Calculated properties

Ru2Si3 (space group P-3m1) by HSE06 -> calculated Eg 0.00 eV [experiment: Ru2Si3 (orthorhombic, Pbcn): band gap = 1.08 eV (single crystal, from intrinsic-region resistivity, electrical resistivity)]
Na₃Lu₄YAg₂O₁₀ (space group R3̄m) by HSE06 -> calculated Eg 4.05 eV